Simulation summary

crystal  symmetry  case  functional  result
Cu1 Hf3 In2 Pt2 Sb1  I-4m2  (110) slab  r2SCAN  surface energy 1.9 J/m²
Nb1 Si4 Ti1  F222  -  r2SCAN+rVV10  volume 14 Å³ per atom
Au1 Zr1  P4/nmm  (110) slab  r2SCAN  surface energy 1.5 J/m²
Ga1 Li1 Mg1 Te3  I-42d  -  r2SCAN+rVV10  volume 31 Å³ per atom